Calculated properties

formula  case  theory  remark  isotropic ¹⁷O hyperfine coupling a [MHz]  axial ¹⁷O hyperfine coupling b (A∥ = a + 2b) [MHz]
monoclinic hafnium(IV) oxide  complex of an O self-interstitial and Sn on the Hf site, charge +1, spin 1/2, about C1 symmetry, nucleus: O with 1 Sn at 2.05 Å and 2 Hf at 2.07 to 2.15 Å, 3.3 Å from the atom with the most spin  r2SCAN on HSE06 geometries  in a test radical the isotropic part was over 25% off the all-electron value  -5.04  -2.54